Simulation summary

Calculations on CaO₆PbZr₂ in Imm2 with DD-PBE0+SOC yield a calculated VBM–CBM gap of 4.38 eV.
Calculations on Rb3NaAuICl2 in Pm (+2.25% shear strain between [100] and [010]) with hybrid DFT (HSE06) yield a calculated VBM–CBM gap of 3.53 eV.
With DFT-PBEsol, we obtain for FeMnNi₄Pt₄ in P2/m (remark: not the ground state) a calculated VBM–CBM gap of 0.00 eV.
Calculations on Co₃Mn₄Pt in Im-3m with r2SCAN+rVV10 yield a calculated VBM–CBM gap of 0.00 eV.
With hybrid DFT (HSE06), we obtain for H₆Rb₂Sn in Fm-3m (in the unit cell of K₂SnH₆) a calculated VBM–CBM gap of 2.43 eV.
Calculations on Co₄LuY₃ in Cm (at p = 2.5 GPa) with DFT-PBEsol yield a calculated VBM–CBM gap of 0.00 eV.
Calculations on Al₃NP₂ in Imm2 (at p = 10 GPa) with DFT-PBEsol yield a calculated VBM–CBM gap of 0.00 eV.
With AM05, we obtain for Ta3B2 in P4/mbm a calculated VBM–CBM gap of 0.00 eV.